Computed values

Compound	Case	Method	Lowest optical phonon at the zone centre (negative if imaginary) [cm⁻¹]
B19 TiPd	+1.5% [010] uniaxial strain	PET-MAD-S 1.6 (machine-learned potential)	81.75